First-principles data

[DFT (PBEsol)] LaPdNi4 (space group Cmmm): energy of formation = -0.34 eV/atom
[r2SCAN meta-GGA] PtCuAgSb (space group F-43m): energy of formation = 0.00 eV/atom